At the DFT-PBEsol level, RhSrKH6 [F-43m] (ε_biax = +3% in the (110) plane, all other strains zero) shows an energy relative to the unstrained cell of 5.510 meV/atom and a mean in-plane stress, positive in tension of 2.198 GPa.

According to PBEsol+SOC, Ni2GeO4 [Fd-3m] has a magnetic moment of 0.57 μB/atom.

According to PET-MAD-S 1.6 (machine-learned potential), CuAgHgSnS4 [I-4] has a volume of 23.0 Å³/atom.

According to DFT-PBEsol, BaZnGaSi2 [I-4m2] has a volume of 20.3 Å³/atom.